Simulation summary

1T-cobalt ditelluride by r2SCAN + Boltzmann transport with electron-phonon scattering (remark: this method missed its lab check; without dispersion, so weakly bound layers or chains may lie too far apart) → phonon-limited resistivity at 295 K (along a) 21.1 μΩ cm, phonon-limited resistivity at 295 K (along c) 51.5 μΩ cm, phonon-limited resistivity at 295 K (from the conductivity's mean over directions) 26.3 μΩ cm, electron mean free path at 295 K, as ρλ over the phonon-limited resistivity 6.06 nm
t-phase Hf0.5Zr0.5O2 (P42/nmc) with 12.5% La (cation-site basis) and 3.12% compensating O vacancies (O-site basis), clamped to the polar phase's (001) plane at -2% biaxial strain, in its own lowest orientation, one quasi-random Hf14Zr14La4O62 cell by DFT-PBEsol (remark: not checked against measurements; the tetragonal cell is distorted, and is tetragonal only on average) → mean optical permittivity 5.28
amorphous In-Zn-O with In:Zn = 1:5, In atom (bonded to 5 O at 2.08 to 2.25 Å), defect-free, quenched sample 1 by r2SCAN with semicore states (remark: such values missed their lab check, which had only other elements; a learned potential made the glass) → quadrupole coupling C_Q of ¹¹⁵In -184 MHz
β-silicon carbide, barium replacing silicon, charge +2, 4 unpaired electrons, no free-carrier scattering, 1e20 defects/cm³ by PBEsol (partly with r2SCAN force constants) + T-matrix and Boltzmann transport (remark: the same calculation in r2SCAN missed its lab check on dopants that give free carriers; the defect's scattering is probably a little low; leaves out scattering by the defect's spin or reorientation) → mean phonon-defect scattering rate from the force-constant change alone (2 THz) 1.1 ns⁻¹, mean phonon-defect scattering rate from the force-constant change alone (3 THz) 7.8 ns⁻¹, mean phonon-defect scattering rate from the force-constant change alone (4 THz) 49 ns⁻¹, mean phonon-defect scattering rate from the force-constant change alone (6 THz) 260 ns⁻¹, mean phonon-defect scattering rate from the force-constant change alone (8 THz) 160 ns⁻¹, mean phonon-defect scattering rate from the force-constant change alone (12 THz) 80 ns⁻¹
amorphous HfO2 with 6.7 OH per nm², H2 adsorbed on a full inhibitor layer of 3-hexyne (bound by hexyne + H* → C6H11*; 2.5 per nm²), 1.19 nm² cell by HSE06-D3(BJ)//r2SCAN+rVV10 (remark: r2SCAN+rVV10 missed its lab check on layers' densities and losses; one patch of a glass that a learned potential made) → molecular adsorption energy (negative if bound) -0.09 eV
single Bi atom on freestanding 1H-phase MoS2 monolayer with two S vacancies on opposite faces at nearest sites, where it lands, in a periodic sheet of 79 atoms by HSE06+rVV10 on r2SCAN+rVV10 geometries → highest filled level relative to the vacuum (on the atom's side) -5.93 eV, lowest empty level relative to the vacuum (on the atom's side) -5.19 eV
Mn(C2H4NO2)(H2O)4⁺ (aq), octahedral, sextet, ligand bound by 1 amine N and 1 carboxyl O; ligand, in any protonation state: glycinate by ωB97M-V/SMD//B3LYP-D4 with 12 explicit outer waters → total intrinsic atomic orbital charge on the outer waters 0.22 e
gas-phase ion-pair formation e⁻ + GeH2(NMe2)2 → GeH2(NMe2)⁺ + NMe2⁻ + e⁻ by B2GP-PLYP-D3(BJ)//ωB97X-D3(BJ) (remark: not checked against measurements) → thermochemical threshold energy at 0 K 8.93 eV
sigma-phase AlTa2 by rev-vdW-DF2 → harmonic enthalpy of formation at 298 K -0.234 eV/atom
monoclinic tantalum trisulfide (P2_1/m, monoclinic), r2SCAN structure, axes b < a < c by DFT-HSE06 (remark: without dispersion, so weakly bound layers or chains may lie too far apart) → product ρλ of resistivity and mean free path (constant mean free path, from the conductivity's mean over directions) 67.0 ×10⁻¹⁶ Ω m²
cleavage of the Si–Ge bond by aqueous OH⁻ in the SiHF2-GeH3 cluster model of SiGe, 3 further explicit waters, etchant at 1 mol/L, associative path by B3LYP-D4/C-PCM (remark: this method missed its lab check; rough, as its top isn't a saddle; ωB97M-V's barriers for Ge and SiGe are far above those from measured etch rates) → Gibbs energy rise at 25 °C (between the two points that set ωB97M-V's barrier) 39.0 kJ/mol
monoclinic P21/c ZrO2 doped with 6.25% Ge on the cation sites, clamped to the polar phase's (001) plane at -1% biaxial strain, in its own lowest orientation, one quasi-random Zr30Ge2O64 cell by DFT-r2SCAN (remark: not checked against measurements) → mean static permittivity (at fixed strain) 20.1, static permittivity normal to the film (at fixed strain, with its long axis along the film's normal and its twofold axis in the film's plane) 17.0, mean optical permittivity 4.85, lowest principal static permittivity (at fixed strain) 16.9, middle principal static permittivity (at fixed strain) 21.7, highest principal static permittivity (at fixed strain) 21.8
pair of neutral Li and Ne atoms in vacuum, lowest electronic state found, relative to the separate atoms by scalar-relativistic MP2 (remark: not checked against measurements) → interaction energy (0.25 Å apart) 483.5 eV, interaction energy (0.3 Å apart) 326.3 eV, interaction energy (0.35 Å apart) 233.0 eV, interaction energy (0.4 Å apart) 175.2 eV, interaction energy (0.45 Å apart) 138.1 eV, interaction energy (0.5 Å apart) 112.2 eV
otherwise H-terminated Si(001)-(2×1) with rebonded SB steps, reaction SiH2Cl2(g) → SiH2Cl* + Cl* (dissociative adsorption; SiH2Cl goes to the Ge atom and Cl to the Si atom) at two neighbouring rebonded atoms at a step's foot (bare Si and bare Ge), 4.73 nm² cell by r2SCAN+rVV10 → Si-Ge distance at the transition state (a bond that the reaction forms) 2.90 Å, Cl-Si distance at the transition state (a bond that the reaction forms) 2.41 Å, Si-Cl distance at the transition state (a bond that the reaction breaks) 2.19 Å, lower bound on the transition state's imaginary frequency 57 cm-1
monoclinic P21/c Hf0.25Zr0.75O2 doped with 6.25% Ge on the cation sites, stress-free, one quasi-random Zr23Hf7Ge2O64 cell by r2SCAN+rVV10 (remark: not checked against measurements) → energy relative to the polar Pca21 phase -30.9 meV per formula unit
the gas-phase dissociation TaO(OH)⁺ → Ta(OH)⁺ + O by ωB97M-V//ωB97X-D3(BJ) (remark: not checked against measurements; a ground state's spin is unsure) → dissociation energy at 0 K 7.29 eV
InGaZnO4 in a low-density amorphous state at 5.24 g/cm³, Ga atom (bonded to 4 O at 1.81 to 1.91 Å), defect-free, quenched sample 5 by r2SCAN with semicore states (remark: such values missed their lab check; a learned potential made the glass) → quadrupole coupling C_Q of ⁷¹Ga 19.8 MHz
PH3 adsorbed at the bare (100) facet of TiN, coverage 0.86 per nm², intact by RPBE (remark: the program warned about an electronic state) → shortest bond from adsorbate P to surface Ti 2.75 Å
orthorhombic GaPt2 (Pmma, orthorhombic), r2SCAN structure, axes b < c < a by r2SCAN with spin–orbit coupling → ballistic conductance per area (across the (111) plane) 0.129 ×10¹⁵ S/m²
reaction RuO(PhEt)* → RuO* + PhEt* on Ru(0001), PhEt: ethylbenzene by rev-vdW-DF2 (remark: this method missed its lab check; DFT didn't follow the whole path; an earlier saddle may be higher) → activation barrier from the adsorbed reactant 0.66 eV
amorphous phase of MgSiO3, reaction Mg-O + H2O → Mg-OH + H-O of one molecule with one Mg-O bond, at one 1.99 Å bond picked as typical, with the attacked Mg bonded to 5 O, and the leaving O to 1 Si and 2 Mg at angles of 121° and 145° to the bond, at the transition state by r2SCAN+rVV10 (remark: a learned potential made the glass; other bonds change too; the attacked bond doesn't fully break; the product is barely a minimum) → Bader charge of the attacked Mg 1.71 e, Bader charge of the leaving O -1.52 e, Bader charge of the molecule's O -1.42 e, Bader charge of the transferred H 0.66 e
elementary step CH2C(C)OH* + * → CHC(C)OH* + H* on Cu(111) by RPBE//rev-vdW-DF2 → activation barrier from the adsorbed reactant 1.75 eV
SiO2 on Si(110), Si atom (bonded to 4 O at 1.57 to 1.74 Å; 2.4 Å from the defect's centre; 2.1 Å into the amorphous SiO2 from the interface) at interstitial H (charge +1; 3.0 Å into the amorphous SiO2 from the interface) in a stack by PBEsol ΔSCF on HSE06 geometries (remark: atoms' shifts narrowly missed their lab check; one small model of the interface; the frozen core made Si's shifts 12% too large in test molecules; includes this model's interface dipole) → core-level Si 2p binding-energy shift (relative to the mean line inside the Si without the defect) 4.43 eV, initial-state part of the Si 2p shift (relative to the mean line inside the Si without the defect) 2.47 eV, final-state (screening) part of the Si 2p shift (relative to the mean line inside the Si without the defect) 1.96 eV
dissociation of SiCl2OCH(CH2N(CH3)2)(CH3)* into SiClOCH(CH2N(CH3)2)(CH3)* and Cl* on Ni/Si-terminated NiSi(111) by harmonic transition-state theory on RPBE//rev-vdW-DF2 → log10 of the forward rate constant in s⁻¹ (200 °C) 11.3, log10 of the forward rate constant in s⁻¹ (300 °C) 11.6, log10 of the forward rate constant in s⁻¹ (400 °C) 11.8, log10 of the backward rate constant in s⁻¹ (300 °C, per site at unit coverages) 5.6
reaction CH3CH2CH2* → CH3CH2CH* + H* on Ru/Si-terminated CsCl-type RuSi(110) by harmonic transition-state theory on RPBE//rev-vdW-DF2 → log10 of the forward rate constant in s⁻¹ (200 °C) 4.9, log10 of the forward rate constant in s⁻¹ (300 °C) 6.3, log10 of the forward rate constant in s⁻¹ (400 °C) 7.2, log10 of the backward rate constant in s⁻¹ (300 °C, per site at unit coverages) 9.6
reaction PH(OH)(g) → P(OH)(g) + H(g) by r2SCAN-D4//ωB97X-D3(BJ) (remark: not checked against measurements) → bond dissociation energy at 0 K 3.06 eV
amorphous indium gallium zinc oxide with an atomic ratio of In:Ga:Zn = 2:1:2, H atom (neighbours In at 1.92 Å (which has 5 O), Zn at 2.04 Å (3 O), In at 2.13 Å (5 O); nearest O at 2.33 and 2.60 Å) at an O vacancy holding one H (charge -1; as H on metal; the missing O was bonded to 2 In and 2 Zn; nearest metals Zn at 2.0 Å, In at 2.1 Å, In at 2.3 Å, Zn at 2.4 Å and Ga at 2.7 Å) by DFT-r2SCAN (remark: such values missed their lab check, which had only other elements; a learned potential made the glass; it may ionize in a larger cell; metals trap two of the electrons, and in HSE06 such forms are almost never as stable as charge +1) → quadrupole coupling C_Q of ²H -0.030 MHz, field-gradient asymmetry η 0.87
reaction MoH2Cp2(g) + 2 CH3CH(CH3)OH(g) → Mo(s) + 2 cyclo[CH2CH2CH2CHCH](g) + 2 CH3C(CH3)O(g) by optB88-vdW//rev-vdW-DF2 (remark: this method missed its lab check, putting depositions too far uphill) → electronic reaction energy -0.80 eV, reaction free energy with each gas at 1 bar (200 °C) -1.75 eV, reaction free energy with each gas at 1 bar (300 °C) -1.96 eV, reaction free energy with each gas at 1 bar (400 °C) -2.17 eV
gas-phase dissociative electron attachment e⁻ + SnMe3(NHMe) → SnMe3⁻ + NHMe by B2GP-PLYP-D3(BJ)//ωB97X-D3(BJ) (remark: not checked against measurements) → thermochemical threshold energy at 0 K 1.41 eV
reaction Al(EtCp)Cl* → Al(EtCp)* + Cl* on Al/Co-terminated CoAl(110) by harmonic transition-state theory on rev-vdW-DF2 (remark: this method missed its lab check on barriers; the barrier may be too low, as DFT didn't follow the whole path) → log10 of the forward rate constant in s⁻¹ (200 °C) 3.1, log10 of the forward rate constant in s⁻¹ (300 °C) 4.7, log10 of the forward rate constant in s⁻¹ (400 °C) 5.8, log10 of the backward rate constant in s⁻¹ (300 °C, per site at unit coverages) 6.4
wurtzite-type GaN with scandium substituted on 8.33% of the cation sites, (0001) film at 0% biaxial strain, one quasi-random Ga44Sc4N48 cell, lowest unconstrained path found for polarization reversal in 48 formula units by HSE06 on r2SCAN+rVV10 geometries → calculated band gap (at the transition state) 3.25 eV
cubic RuAl (ruthenium aluminide) (Pm-3m, cubic), suspended (110)-oriented film, 1.05 nm in thickness,, 5 atomic layers, with 7.9 F atoms/nm² adsorbed in an ordered layer on the top face, 300 K, current along [001], by projection on atomic spheres by DFT-r2SCAN (remark: magnetic here, unlike the bulk, perhaps spuriously; functionals differ widely on its moments) → share of the ballistic conductance (on the adsorbed F) 0.7 %, share of the ballistic conductance (layer 1 from the top, Al/Ru) 21.1 %, share of the ballistic conductance (layer 2 from the top, Al/Ru) 21.2 %, share of the ballistic conductance (layer 3 from the top, Al/Ru) 16.1 %, share of the ballistic conductance (layer 4 from the top, Al/Ru) 20.3 %, share of the ballistic conductance (layer 5 from the top, Al/Ru) 20.6 %